DD-PBE0 on HSE06 geometries run on Si, nearest-neighbor Va(Si)–S(Si) pair, charge -1, spin 1/2, about Cs symmetry, nucleus: Si with 3 Si at 2.36 to 2.43 Å, with the most spin, mean of 2 alike (remark: sensitive to the k-mesh; rough, as it's sensitive to the k-mesh; the isotropic part lacks core polarization) finished: isotropic ²⁹Si hyperfine coupling a = -465 MHz, axial ²⁹Si hyperfine coupling b (A∥ = a + 2b) = -17.7 MHz
r²SCAN on HSE06 geometries run on 4H-SiC (space group P63mc), O on C's site next to interstitial O, 4H polytype, charge +1, spin 1/2, on the hexagonal site of C, about Cs symmetry, nucleus: Si with 4 C at 1.88 to 1.90 Å, 3.05 Å from the atom with the most spin, mean of 2 alike (remark: this charge is never the stable one; the isotropic part lacks core polarization) finished: isotropic ²⁹Si hyperfine coupling a = -21.7 MHz, axial ²⁹Si hyperfine coupling b (A∥ = a + 2b) = -0.83 MHz